First-principles data

1. B1 strontium monosulfide: revPBE highest Γ-point phonon frequency including LO-TO splitting 271 cm⁻¹, ω_LO(q → 0) 271 cm⁻¹ [observed: zone-centre LO phonon 282 cm⁻¹]
2. ytterbium vanadate in #141: BLYP (remark: the same as without the splitting, since it is a metal in BLYP) highest Γ-point phonon frequency including LO-TO splitting 846 cm⁻¹
3. perovskite potassium trifluorocobaltate(II): revPBE+D3 highest Γ-point phonon frequency including LO-TO splitting 464 cm⁻¹
4. tetragonal calcium wolframate: DFT (r2SCAN) highest Γ-point phonon frequency including LO-TO splitting 933 cm⁻¹
5. cubic dimagnesium silicide: HSEsol highest Γ-point phonon frequency including LO-TO splitting 358 cm⁻¹, ω_LO(q → 0) 358 cm⁻¹ [observed: zone-centre LO phonon 350 cm⁻¹ (300 K, free-carrier Drude term subtracted, dispersive Fourier reflection spectroscopy)]
6. rutile manganous fluoride: hybrid DFT (HSE06) highest Γ-point phonon frequency including LO-TO splitting 484 cm⁻¹
7. rock-salt lead monotelluride in #225: BLYP highest Γ-point phonon frequency including LO-TO splitting 98.8 cm⁻¹, ω_LO(q → 0) 98.8 cm⁻¹ [observed: zone-centre LO phonon 110 cm⁻¹]
8. diamond-cubic Ge in Fd-3m: RPBE (remark: the same as without the splitting, since it has no polar mode) highest Γ-point phonon frequency including LO-TO splitting 267 cm⁻¹ [observed: zone-centre LO phonon 9.12 THz (diamond)]
9. wulfenite (lead molybdenum oxide) in #88: B3LYP highest Γ-point phonon frequency including LO-TO splitting 900 cm⁻¹
10. BiCu3S3 in P212121: DFT (r2SCAN) highest Γ-point phonon frequency including LO-TO splitting 346 cm⁻¹
11. zinc-blende ZnS in F-43m: r²SCAN+D3 highest Γ-point phonon frequency including LO-TO splitting 348 cm⁻¹, ω_LO(q → 0) 348 cm⁻¹ [observed: zone-centre LO phonon 352 cm⁻¹ (cubic, 300 K)]
12. cubic diamond (carbon): r²SCAN+D3 highest Γ-point phonon frequency including LO-TO splitting 1332 cm⁻¹ [observed: zone-centre LO phonon 1330 cm⁻¹ (diamond)]
13. B2 caesium chloride: r²SCAN+D3 highest Γ-point phonon frequency including LO-TO splitting 162 cm⁻¹, ω_LO(q → 0) 162 cm⁻¹ [observed: zone-centre LO phonon 165 cm⁻¹ (CsCl type, infrared reflectivity oscillator fit)]
14. matlockite-type bismuth(III) oxyiodide: r²SCAN+rVV10, harmonic highest Γ-point phonon frequency including LO-TO splitting 497 cm⁻¹
15. rubidium hexafluorozirconate in #164: PBEsol, harmonic, on the crystal relaxed again in that highest Γ-point phonon frequency including LO-TO splitting 573 cm⁻¹
16. bismuth tellurium iodide in #156: B3LYP (remark: it relaxed far from the starting structure) highest Γ-point phonon frequency including LO-TO splitting 146 cm⁻¹
17. europous fluoride in #225: BLYP (remark: the same as without the splitting, since it is a metal in BLYP) highest Γ-point phonon frequency including LO-TO splitting 262 cm⁻¹ [observed: zone-centre LO phonon 347 cm⁻¹ (fluorite, 298 K)]
18. type-a potassium trifluorocuprate(II): r²SCAN+D3 (remark: with HSE06's ε∞) highest Γ-point phonon frequency including LO-TO splitting 574 cm⁻¹
19. AlTi4N3 in #194: LAK (remark: the same as without the splitting, since it is a metal in LAK) highest Γ-point phonon frequency including LO-TO splitting 602 cm⁻¹
20. cubic silicon diphosphate in #205: DFT (LDA) highest Γ-point phonon frequency including LO-TO splitting 1355 cm⁻¹
21. rock-salt indium(II) telluride: AM05 (remark: the same as without the splitting, since it is a metal in AM05) highest Γ-point phonon frequency including LO-TO splitting 86.9 cm⁻¹
22. NaNO2 in Imm2: r²SCAN+D4 highest Γ-point phonon frequency including LO-TO splitting 1387 cm⁻¹
23. CuFeS2 in I-42d: hybrid DFT (HSE06) highest Γ-point phonon frequency including LO-TO splitting 396 cm⁻¹
24. CsCl-type thallium monochloride: BLYP highest Γ-point phonon frequency including LO-TO splitting 136 cm⁻¹, ω_LO(q → 0) 136 cm⁻¹ [observed: zone-centre LO phonon 158 cm⁻¹ (infrared reflectivity oscillator fit)]
25. plumbous fluoride in #225: r²SCAN+D3 highest Γ-point phonon frequency including LO-TO splitting 331 cm⁻¹, ω_LO(q → 0) 331 cm⁻¹ [observed: zone-centre LO phonon 337 cm⁻¹ (fluorite, single crystal, 295 K)]
26. rock-salt CaSe in Fm-3m: PBE0 highest Γ-point phonon frequency including LO-TO splitting 264 cm⁻¹, ω_LO(q → 0) 264 cm⁻¹ [observed: zone-centre LO phonon 220 cm⁻¹]
27. chalcopyrite silver gallium disulfide in #122: hybrid DFT (HSE06) highest Γ-point phonon frequency including LO-TO splitting 394 cm⁻¹
28. hexagonal copper(II) sulphide: rVV10 (remark: the same as without the splitting, since it is a metal in rVV10) highest Γ-point phonon frequency including LO-TO splitting 414 cm⁻¹
29. rock-salt BaO in Fm-3m: PBE0 highest Γ-point phonon frequency including LO-TO splitting 411 cm⁻¹, ω_LO(q → 0) 411 cm⁻¹ [observed: zone-centre LO phonon 440 cm⁻¹]
30. pyrochlore yttrium dititanate: PBE+D3 highest Γ-point phonon frequency including LO-TO splitting 768 cm⁻¹
31. rock-salt MnO in Fm-3m: PBEsol+U, on the crystal relaxed again in that highest Γ-point phonon frequency including LO-TO splitting 507 cm⁻¹, ω_LO(q → 0) 507 cm⁻¹ [observed: zone-centre LO phonon 552 cm⁻¹ (rocksalt, 298 K, IR reflectance)]
32. bromargyrite (silver monobromide): DFT (r2SCAN) highest Γ-point phonon frequency including LO-TO splitting 127 cm⁻¹, ω_LO(q → 0) 127 cm⁻¹ [observed: zone-centre LO phonon 135 cm⁻¹ (NaCl type, infrared reflectivity oscillator fit)]